First-principles data

[RPBE] a Si dangling bond (backed by one Ge, one O and one Si) near the interface of SiO2 on Si0.5Ge0.5(001) strained to Si, 0.7 Å into the Si0.5Ge0.5 from interface 2, total charge 0, reaction: Si• + HF → Si-F + H (remark: one path at one site in one model; the released atom ends up bonded, not free; an end point may not be fully relaxed; the path dips below its start; not checked against measurements): EIS − E(DB⁰) − E(HF, gas) = 0.86 eV
[DFT-HSE06] near-interface dangling-bond defect on a Si atom bonded to three O atoms, in SiO₂ on (001) silicon (model 4), 3.3 Å into the amorphous SiO2 from interface 1, total charge 0, reaction: Si• + HF → Si-F + H (remark: one path at one site in one model; the released atom ends up bonded, not free; the reactants have a lower arrangement; not checked against measurements): EIS − E(DB⁰) − E(HF, gas) = 0.08 eV